Simulation summary

crystal  space group  method  average atomic basin volume of titanium from Bader analysis [Å³]  average atomic basin volume of aluminum from Bader analysis [Å³]
TiAl5  Cmmm  DFT (r2SCAN)  12.2  16.5